Calculated properties

crystal; space group; functional; mean electron mass [electron masses]
Se5S; No. 13; r2SCAN meta-GGA; 0.40
Zn3TeO6; No. 146; r2SCAN meta-GGA; 0.27
3R-WS2; R3m; r2SCAN+D4; 0.59
TiGeTe6; No. 12; r2SCAN+D4; 0.29
TlAg3Se2; No. 12; r2SCAN+rVV10; 0.31
KLi2Sb; No. 225; r2SCAN meta-GGA; 0.47
CaPbBr4; No. 14; r2SCAN meta-GGA; 0.48
LiI·H2O; Pmma; r2SCAN+D4; 0.47
delafossite CuScO2; R-3m; r2SCAN meta-GGA; 0.76
Al4CO4; No. 8; r2SCAN meta-GGA; 0.39
CdSiAs2; No. 112; r2SCAN meta-GGA; 0.25
CuInP2Se6; No. 146; r2SCAN meta-GGA; 0.23
Cu2MgGeSe4; No. 31; r2SCAN+rVV10; 0.14
CaI2; No. 164; r2SCAN meta-GGA; 0.77
PbSnS3; No. 62; r2SCAN+rVV10; 0.57
ThSeS; No. 62; r2SCAN meta-GGA; 0.57